Simulation summary

r2SCAN+rVV10 run on Tl2Sr3O4(0001) in No. 164 finished: specific surface energy = 0.2 J/m²